Simulation summary

Calculations on decohesion at a (10-10) layer of aluminum atoms substituting for tantalum in tantalum(III) nitride (P-6m2, No. 187) (WC prototype, Al coverage 2.95 nm⁻², i.e. 1 Al per 4 primitive in-plane cells, charge-neutral supercell, cut through an interplanar gap of 1.70 Å, one face N-terminated and the other Ta-terminated) with PBEsol on rescaled r²SCAN geometries (remark: not checked against measurements; may be of another magnetic state; the clean faces are a reconstruction, which may need heat to form) yield a change in relaxed work of separation per Al atom (bulk-to-surface segregation energy, negative if embrittling) of -1.24 eV, a relative change in relaxed cleavage energy compared with the pristine crystal of -14.0 % and an ideal work of separation to form two relaxed surfaces of 3.61 J/m^2.